First-principles data

Calculations on KVCl6 (space group No. 216) with SevenNet-0 (machine-learned potential) yield a modulus of rigidity (Hill average) of 2.34 GPa, a polycrystalline Young's modulus (Hill) of 6.44 GPa, an elastic constant C11 of 10.52 GPa, an elastic constant C12 of 7.75 GPa, an elastic constant C44 of 3.32 GPa and a Poisson's ratio νH in the Hill approximation of 0.376.
With LDA, we obtain for CuIn2PSe2 (space group No. 119) a frequency of the lowest Γ-point optical mode (negative values denote imaginary frequencies) of 48.96 cm⁻¹.
With Hartree-Fock, we obtain for LiIrSi2O6 (space group No. 146) a volume per atom of 8.5 Å³/atom.
Calculations on MoPt2-type VPt2 (space group No. 71) with PET-OMat-S (machine-learned potential) yield a bulk modulus K of 233 GPa.
Calculations on AlB4Sb3P2 (space group No. 42) with r²SCAN yield a near-Fermi-level density of states (DOS, window half-width ≈ 0.2 eV) of 0.268 states/eV per atom.
Calculations on Hf3CdHg2Ga6 (space group C2/m) with r²SCAN yield a near-Fermi-level density of states (DOS, window half-width ≈ 0.4 eV) of 0.307 states/eV per atom.
Calculations on V3Cr5 (space group No. 123) (biaxial ε∥ = +2%, (110) plane) with rMS-RPBEl yield a near-Fermi-level density of states (DOS, window half-width ≈ 0.2 eV) of 0.625 states/eV per atom.
With r²SCAN, we obtain for ordered CdS0.2Te0.8 (space group No. 44) an E_f of -0.59 eV per atom.
With r²SCAN, we obtain for Zr8Ru3Pd (space group No. 123) a frequency of the lowest Γ-point optical mode (negative values denote imaginary frequencies) of 41.19 cm⁻¹.
With WC, we obtain for LaScAl2O6 (space group No. 164) ([11-20] axis strained by +1.5%, remaining dimensions unchanged) a calculated band gap of 3.46 eV.
With r²SCAN, we obtain for Y2Ag5Si2 (space group No. 123) a bulk modulus K of 90 GPa.
Calculations on WMo2Se4Te2 (space group No. 156) (+2.4% axial strain in the [11-20] direction) with rev-vdW-DF2 yield a direction-averaged hole mass mh (harmonic mean) of 0.698 mₑ, an elastic strain energy of 5.546 meV/atom and a longitudinal stress in uniaxial tension (+) or compression (−) of 3.232 GPa.